Computed values

ZnCd₇S₂Se₆ (Pm, no. 6), neutral selenium-site vacancy (site 5 of 6), 32-atom host supercell, chemical potentials taken from the elemental phases / DFT-HSE06 / defect formation energy: 3.16 eV